magnesium gold scandium oxide MgAuScO$_{3}$ (P2$_{1}$/m) by r²SCAN => cell volume per atom 12 Å3/atom
MgSiO3 (Pmma) by HSE => computed band gap 5.8 eV; vs expt.: MgSiO3 (enstatite, Pbca): band gap = 8.8 eV (300 K, normal-incidence specular reflectance)
magnesium indium nitride Mg$_{3}$In$_{4}$N$_{6}$ (P-3m1) by r²SCAN => modulus of rigidity (G) 50 GPa, E 133 GPa
PdGe$_{15}$O$_{32}$ (C2) by r2SCANh => cell volume per atom 9 Å3/atom